| formula | space group | case | theory | result |
|---|---|---|---|---|
| BaRh2Sb | R-3m | (11-20) surface, 4.5 Å film | v2-sregTM | density of states within about 0.2 eV of the Fermi energy 0.918 states/eV per atom |
| orthorhombic Cd1 Mg1 S2 | Pmc21, orthorhombic | neutral cadmium-on-magnesium antisite, supercell of 32 atoms | HSE06 | mean radial shift ⟨Δr⟩ of the defect's first neighbours (negative if inward) 0.081 Å; maximum host-atom displacement 0.086 Å |
| triclinic Bi1 Br4 Cl2 In1 Rb2 | P1, triclinic | - | PBEsol | hole conductivity effective mass (directional harmonic mean) 0.192 m_0; mixing enthalpy with respect to R3 Rb2InBiCl6 and R3 Rb2InBiBr6 0.788 meV per atom |
| orthorhombic Ca1 Cu2 O3 (100) | Pmmn, orthorhombic | slab thickness = 4.1 Å | HSE06 | calculated minimum direct band gap 1.120 eV |
| A-site-ordered perovskite CaCu3Mn4O12 | - | antimony-on-manganese substitution, site fraction 1/8 | r²SCAN+rVV10 | largest local spin magnetic moment μ_spin 2.894 Bohr magnetons |
| monoclinic Mo1 Ta1 W4 | P21/m, monoclinic | scandium-on-tantalum substitution, site fraction 1/4 | MACE-MPA-0 (machine-learned potential) | substitution energy 1.0 eV |
| tetragonal Ba3 Eu1 O10 Ti4 | I4/mmm, tetragonal | - | HSEsol | magnetic moment per atom 0.4 μB per atom |
| Sn | - | (110)-oriented slab, ≈8-Å-thick layer | PBEsol | density of states within about 0.2 eV of the Fermi energy 0.528 states/eV per atom |